Simulation summary

Crystal	Space group	Method	Remark	Mixing energy relative to MnSi₂ and MnGe₂ in the I4/mmm structure [meV per atom]
ordered MnSi₀.₅Ge₁.₅	Amm2	PBEsol	not the ground state	28.64